First-principles data

r2SCAN+rVV10 with HSE06 band edges gives a Sb_W center in 2H-tungsten(IV) selenide (remark: this method missed its lab check) a (0/-) thermodynamic transition level above the valence band edge of 0.55 eV and a (0/-) thermodynamic transition level below the conduction band edge of 0.95 eV.

a collision-limit estimate on ωB97M-V//PBE0-D3(BJ) predicts that the gas-phase reaction Zn(SH)2 → Zn(SH) + SH (remark: not checked against measurements) has a maximum possible log10 k∞ at 200 °C, k∞ in s⁻¹ of -21.2, a maximum possible log10 k∞ at 300 °C, k∞ in s⁻¹ of -14.5 and a maximum possible log10 k∞ at 400 °C, k∞ in s⁻¹ of -9.7.

PBEsol predicts that L12 ScPd₃ (geometry optimized at the r²SCAN level) has a Fermi velocity averaged over the Fermi surface of 5.23 ×10⁵ m/s.

r2SCAN+rVV10 gives Ge-doped tetragonal ZrO₂ (P42/nmc) with 3.12% of the cation sites substituted (fully relaxed, single Zr₃₁GeO₆₄ SQS) an effective coordination number of Ge of 4.0, an average length of bonds to Ge of 1.794 Å, an effective coordination number of Zr of 6.7, an average length of bonds to Zr of 2.153 Å, an effective coordination number of O of 3.2 and an average length of bonds to O of 2.131 Å.

HISS gives the V_Si-Sn_Si complex in elemental silicon (Si) (net magnetization 1 μB (q = -1), 0 μB (q = -2)) (remark: it has rearranged away from the named sites; this method missed its lab check) a (-/2-) thermodynamic transition level above the valence band edge of 1.14 eV and a (-/2-) thermodynamic transition level below the conduction band edge of 0.27 eV.

HSE06 on r2SCAN geometries gives an O atom (bonded to 1 In, 1 Ga and 1 Zn; 2.54 Å from the defect) at an O vacancy (charge 0; the missing O was bonded to 3 Ga; nearest metals Ga at 1.4 Å, Ga at 1.7 Å, Ga at 1.9 Å, Zn at 3.5 Å and Zn at 3.5 Å) in a-In–Ga–Zn–O with cation ratio In:Ga:Zn = 1:3:2 (remark: such values missed their lab check; a learned potential made the glass) an oxygen-17 quadrupolar coupling C_Q of 5.78 MHz.

ωB97M-V//ωB97X-D3(BJ) gives the PCl⁺ + F dissociation pathway of isolated PFCl⁺ (remark: not checked against measurements) a reaction energy for dissociation at 0 K of 5.37 eV.

optB88-vdW//rev-vdW-DF2 predicts that CH₃NCH* → CH₂NCH* + H* on Ir(111) (remark: not checked against measurements) has a surface reaction energy ΔE, each adsorbate in its own cell of 0.26 eV.

r2SCAN predicts that an O atom (bonded to 2 In and 1 Ga; 3.88 Å from the defect) at an O vacancy (charge 0; the missing O was bonded to 1 In, 1 Ga and 2 Zn; nearest metals Ga at 1.6 Å, In at 1.7 Å, Zn at 2.4 Å, Zn at 2.5 Å and Zn at 3.5 Å) in a-In–Ga–Zn–O with cation ratio In:Ga:Zn = 4:1:1 (remark: not checked against measurements; a learned potential made the glass; with the core hole its sign may differ) has an initial-state O 1s core-level shift (CLS) from the mean O binding energy in the defect-free film of -0.37 eV and an initial-state O 1s core-level binding energy shift relative to the same atom in the defect-free structure of -0.03 eV.

LAK on r2SCAN geometries gives the 14 Zn atoms in a-In–Ga–Zn–O with cation ratio In:Ga:Zn = 2:2:1 (quenched, defect-free, sample ID 6) (remark: such values missed their lab check; a learned potential made the glass) an overall mean magnitude of the ⁶⁷Zn NMR quadrupolar coupling C_Q of 20.7 MHz, a mean absolute ⁶⁷Zn quadrupolar coupling constant C_Q over the 8 sites coordinated by 4 O atoms of 20.2 MHz and a mean absolute ⁶⁷Zn quadrupolar coupling constant C_Q over the 5 sites coordinated by 5 O atoms of 22.4 MHz.

r2SCAN+rVV10 gives RuCp2 adsorbed on amorphous SiO2 with 4.1 OH per nm² (intact molecule, surface coverage 0.69 nm^-2) (remark: this method missed its lab check; one small patch, and a learned potential made the glass; the surface is metastable, as it has a lower form) a ΔE_ads (negative means binding) of -1.01 eV.

ωB97M-V//ωB97X-D3(BJ) predicts that the gas-phase dissociation AsHBr2⁺ → AsHBr⁺ + Br (remark: not checked against measurements) has a reaction energy for dissociation at 0 K of 1.57 eV.

PBEsol on r2SCAN+rVV10 geometries predicts that the perovskite modification of KNbO₃ (orthorhombic Amm2 film, (001) epitaxy, isotropic in-plane strain +2%, pseudocubic b ≥ a) (remark: this method missed its lab check) has an a-axis high-frequency permittivity ε∞ of 4.95, an ε∞ along b of 4.95 and an optical dielectric constant along the c axis of 5.73.

r2SCAN ΔSCF predicts that an O atom (neighbours Zn at 1.84 Å (which has 3 O), Zn at 2.01 Å (4 O), Zn at 2.08 Å (4 O), Zn at 2.35 Å (5 O); 3.54 Å from the defect) at an O vacancy (charge +2; the missing O was bonded to 1 In and 3 Zn; nearest metals In at 2.1 Å, Zn at 2.3 Å, Zn at 2.7 Å, Zn at 3.1 Å and Zn at 3.2 Å) in amorphous In-Zn mixed oxide with a molar In-to-Zn ratio of 1:3 (remark: not checked against measurements; a learned potential made the glass; without the cell's charged background, about 0.2 eV higher per unit of positive charge) has an O 1s binding energy relative to the average for oxygen in the defect-free film of 0.10 eV.

r2SCAN predicts that charge-compensated Gd-doped tetragonal Hf₀.₅Zr₀.₅O₂ (P42/nmc) with Gd on 12.5% of cation sites and vacancies on 3.12% of O sites (on a (001) polar-phase template at 0% epitaxial strain, in its own energetically favored orientation, one Hf₁₄Zr₁₄Gd₄O₆₂ quasirandom configuration) (remark: not checked against measurements; the tetragonal cell is distorted, and is tetragonal only on average) has a shortest axis of the pseudocubic unit cell of 5.098 Å, a middle pseudocubic lattice parameter of 5.117 Å and a largest pseudocubic lattice parameter of 5.285 Å.

r2SCAN ΔSCF predicts that an In atom (with a share of the trapped electrons; neighbours O at 2.12, 2.19, 2.26 and 2.32 Å; nearest metal Ga at 2.67 Å; 1.79 Å from the defect) at an O vacancy (charge 0; the missing O was bonded to 3 In and 1 Ga; nearest metals In at 1.8 Å, Ga at 1.9 Å, In at 2.6 Å, In at 3.4 Å and In at 3.6 Å) in a-In–Ga–Zn–O with cation ratio In:Ga:Zn = 2:1:1 (remark: not checked against measurements; a learned potential made the glass) has an In 3d binding energy relative to the average for indium in the defect-free film of -0.37 eV.

LDA predicts that Ti-substituted Pca2₁ ZrO₂, 6.25% of cation sites (one Zr₃₀Ti₂O₆₄ quasi-random supercell as a single-domain (001) film, equibiaxial strain of +1%, Voigt axes set with 1 on the long axis and 3 on the polarization vector counted from the fluorite structure) (remark: not checked against measurements) has a stiffness matrix element C44 of 81 GPa, a stiffness matrix element C55 of 74 GPa and a stiffness matrix element C66 of 115 GPa.

r2SCAN+rVV10 predicts that CoCp2 adsorbed on Ru(0001), with a quarter layer of O in hcp hollows (2×2) (intact molecule, surface coverage 0.99 nm^-2) (remark: not checked against measurements) has a ΔE_ads (negative means binding) of -1.65 eV.

optB88-vdW//rev-vdW-DF2 gives bond scission in SiCl₃I* yielding SiCl₂I* + Cl* on Si-terminated TiSi(210) (axes chosen so that b < c < a) (remark: the same calculation in rev-vdW-DF2 missed its lab check; DFT didn't follow the whole path) a barrier height from the adsorbed reactant to the transition state of 0.26 eV and an apparent activation barrier, referenced to the gas-phase reactant of -0.67 eV.

DD-RSH-CAM gives interstitial Cr in C (space group Fd-3m) (remark: a lower state may be missing; less sure for a partly filled d or f shell; this method missed its lab check) a (2+/+) thermodynamic transition level above the valence band edge of 0.41 eV, a (2+/+) thermodynamic transition level below the conduction band edge of 5.15 eV, a (+/0) thermodynamic transition level above the valence band edge of 1.59 eV, a (+/0) thermodynamic transition level below the conduction band edge of 3.97 eV, a (0/-) thermodynamic transition level above the valence band edge of 3.85 eV and a (0/-) thermodynamic transition level below the conduction band edge of 1.71 eV.

r2SCAN gives the 15 O atoms (those within 4 Å of the defect) at an O vacancy holding one H (charge +1; as H on metal; the missing O was bonded to 1 In and 2 Zn; nearest metals Zn at 2.0 Å, Zn at 2.2 Å, In at 2.5 Å, Zn at 3.0 Å and In at 3.1 Å) in a-In–Ga–Zn–O with cation ratio In:Ga:Zn = 2:1:3 (remark: not checked against measurements; a learned potential made the glass; without the cell's charged background, about 0.2 eV higher per unit of positive charge) a site-averaged initial-state O 1s CLBE shift relative to the same sites without the defect of 0.00 eV.

DD-PBE0 on HSE06 geometries gives an Al_Hf center in hafnium(IV) oxide (HfO₂) (space group Pca2₁, no. 29) (charge +1, spin 1, about C1 symmetry, nucleus: O with 1 Al at 1.94 Å and 3 Hf at 2.14 to 2.39 Å, 2.68 Å from the atom with the most spin) (remark: a lower, rearranged state exists; the electron may be partly the host's own) an isotropic hyperfine parameter a for ¹⁷O of -2.12 MHz, an electron–nuclear dipolar coupling constant T for ¹⁷O (A∥ = A_iso + 2T) of -3.60 MHz and a spin-up minus spin-down electron count in the atom's Voronoi cell of 0.041 electrons.

optB88-vdW//rev-vdW-DF2 gives the reaction SiH3SiHSiH3* → SiH3SiH* + SiH3* on Si-terminated IrSi(011) (axes b < a < c) (remark: not checked against measurements; an adsorbate has partly split) a surface reaction energy ΔE, each adsorbate in its own cell of -0.69 eV.

scalar-relativistic r2SCAN gives a neutral Al atom interacting with a neutral Tc atom in vacuum (lowest-energy spin-unrestricted solution found) a ⟨S²⟩ at 0.2 Å of 2.00, a ⟨S²⟩ at 0.25 Å of 2.00, a ⟨S²⟩ at 0.3 Å of 2.00, a ⟨S²⟩ at 0.35 Å of 2.00, a ⟨S²⟩ at 0.4 Å of 0.00 and a ⟨S²⟩ at 0.45 Å of 0.00.